{"formula": "Al2PAs", "sg": "R-3m, no. 166", "xc": "MACE-MPA-0 (machine-learned potential)", "heat of formation [eV atom⁻¹]": -0.28}
{"formula": "TaWC2", "sg": "C2/m, no. 12", "xc": "DFT (PBEsol)", "heat of formation [eV atom⁻¹]": -0.25}
{"formula": "Hf3SiO8", "sg": "Cmmm, no. 65", "xc": "DFT (r2SCAN)", "remark": "doubtful: it includes the strain energy of another functional's geometry", "heat of formation [eV atom⁻¹]": -3.54}
{"formula": "In3Al3P3SbAs2", "sg": "P31m", "xc": "DFT (PBE)", "heat of formation [eV atom⁻¹]": -0.29}
{"formula": "In3Al2As5", "sg": "Imm2, no. 44", "xc": "DFT (LDA)", "remark": "doubtful: it includes the strain energy of another functional's geometry", "heat of formation [eV atom⁻¹]": -0.28}
{"formula": "CoSnO3", "sg": "R32, no. 155", "xc": "DFT (PBE)", "remark": "doubtful: it includes the strain energy of another functional's geometry", "heat of formation [eV atom⁻¹]": -1.11}
{"formula": "delafossite InCuO2", "sg": "R-3m, no. 166", "xc": "DFT (PBE)", "heat of formation [eV atom⁻¹]": -1.11}
{"formula": "Sr3InN3", "sg": "P6_3/m, no. 176", "xc": "PET-OMat-S+D3(BJ) (machine-learned potential)", "heat of formation [eV atom⁻¹]": -0.60}
{"formula": "Rb2S", "sg": "Pnma, no. 62", "xc": "PBE+D3", "remark": "doubtful: it includes the strain energy of another functional's geometry", "heat of formation [eV atom⁻¹]": -1.29, "lab value": "Rb2S (Fm-3m): formation enthalpy = -83.2 kcal/mol, or -1.2 eV/atom (298 K)"}
{"formula": "rhombohedral LiNbO3", "sg": "R3c, no. 161", "xc": "rSCAN", "remark": "doubtful: it includes the strain energy of another functional's geometry", "heat of formation [eV atom⁻¹]": -2.87, "lab value": "formation enthalpy = -1338 kJ/mol"}
{"formula": "Ta3NbS8", "sg": "P-3m1, no. 164", "case": "2D sheet, 1 monolayer", "xc": "optB88-vdW", "remark": "doubtful: it includes the strain energy of another functional's geometry", "heat of formation [eV atom⁻¹]": -1.19}
{"formula": "alpha-ZrSi", "sg": "Pnma", "xc": "PET-OMat-S (machine-learned potential)", "heat of formation [eV atom⁻¹]": -0.94, "lab value": "formation enthalpy = -35 kcal/mol (B27 orthorhombic)"}